First-principles data

We ran ωB97X-D3(BJ) on gaseous Co2(CO)8⁻ (doublet, rearranged, anion of: dicobalt octacarbonyl) and found that its Co–Co distance is 3.046 Å and its shortest d(Co–C) is 1.782 Å.